Simulation summary

crystal	symmetry	functional	volume [Å³ per atom]
ScTiGe	P4/nmm	DFT-r2SCAN	19